crystal, system, theory, remark, result
wurtzite gallium(III) nitride, "interstitial B, direction-averaged, q = +3, n_def = 1e20 cm⁻³, carrier-phonon scattering not included", PBEsol (partly with r2SCAN force constants) + T-matrix and Boltzmann transport, "the same calculation in r2SCAN missed its lab check on dopants that give free carriers; the defect's scattering is probably a little low; from a small supercell, whose images affect the defect strongly; rough, as an atom is too loosely held to be harmonic; the force constants are rough", κ_L reduction at room temperature 80 %; defect-induced thermal resistivity at room temperature 18 m K/kW
amorphous InGaZnO4, "Zn atom (bonded to 5 O; 3.24 Å from the defect) at interstitial H (charge -1; as a hydroxyl; nearest metals Ga at 2.4 Å, Ga at 2.5 Å, Ga at 2.7 Å, In at 2.8 Å and Ga at 2.9 Å)", r2SCAN meta-GGA, "not checked against measurements; a learned potential made the glass; it may ionize in a larger cell; metals trap two of the electrons, and in HSE06 such forms are almost never as stable as charge +1; without the cell's charged background, about 0.2 eV higher per unit of positive charge; with the core hole its sign may differ", Zn 1s XPS binding energy shift (initial-state approximation) referenced to the mean of all Zn sites in the defect-free film 0.12 eV; initial-state Zn 1s core-level binding energy shift relative to the same atom in the defect-free structure 0.05 eV
BH₃ on Si(100)-(2×1) with each dimer atom capped by a single H, "undissociated, 0.85 molecules/nm²", rev-vdW-DF2//r2SCAN+rVV10, not checked against measurements, ΔE_ads relative to ½ B₂H₆(g) 0.20 eV
subsurface interstitial P under the Ni/Si-terminated NiSi(111) surface, "axes b < a < c, 1.3 P atoms/nm², most stable site 2.15 to 4.3 Å deep", r2SCAN+rVV10 on rescaled rev-vdW-DF2 geometries, "the same calculation in rev-vdW-DF2 missed its lab check on pure metals; metastable, as a structure with a displaced host atom lies over 1 eV lower", formation energy of absorbed P from gas-phase PH₃ with 3/2 H₂(g) as by-product (negative means exothermic) 3.51 eV; ΔE relative to on-surface P 4.81 eV